Calculated properties

formula, space group, system, functional, work function [eV]
Se6Sn5, #12, "(0 1 0) facet, 18.4-Å-thick slab", LDA, 4.85
AuIn8, #139, "(1 0 0) facet, 19.6-Å-thick slab", r²SCAN+SOC, 3.94